First-principles data

crystal; space group; functional; result
Ni3Mn; I4/mmm, no. 139; r2SCAN meta-GGA; "calculated density 8.54 g cm⁻³; energy relative to competing phases 70 meV per atom; cohesive energy 4.43 eV atom⁻¹; DOS at the Fermi level 0.91 per eV per atom"
Ni3LuB2; P6/mmm, no. 191; r2SCAN meta-GGA; "calculated density 9.63 g cm⁻³; energy relative to competing phases 42 meV per atom; cohesive energy 5.61 eV atom⁻¹; DOS at the Fermi level 0.62 per eV per atom"
BiPbO4; Cmmm, no. 65; r2SCAN meta-GGA; "calculated density 9.03 g cm⁻³; cohesive energy 3.74 eV atom⁻¹; DOS at the Fermi level 0.22 per eV per atom"
LaNi2In; Pmma; r2SCAN meta-GGA; "calculated density 7.97 g cm⁻³; energy relative to competing phases 4 meV per atom; cohesive energy 4.33 eV atom⁻¹; DOS at the Fermi level 0.51 per eV per atom"